| crystal | space group | method | heat of formation [eV/atom] |
|---|---|---|---|
| CsMgBi | P6_3/mmc, #194 | DFT-r2SCAN | -0.51 |
| AcO | P3m1, #156 | r²SCAN+rVV10 | -3.00 |
| TiSi7As8S8 | P1 | rev-vdW-DF2 | -0.35 |
| ordered InAs0.875P0.125 | F-43m, #216 | r²SCAN+rVV10 | -0.36 |
| ZrPd2Pt | Cmcm, #63 | DFT-r2SCAN | -0.96 |
| Au3Zn | I4/mmm | DFT-r2SCAN | -0.13 |
| Nb5Rh6Sb6 | Cm, #8 | DFT-r2SCAN | -0.61 |
| ordered Ge0.1Si0.9 | P-4, #81 | DFT-r2SCAN | 0.00 |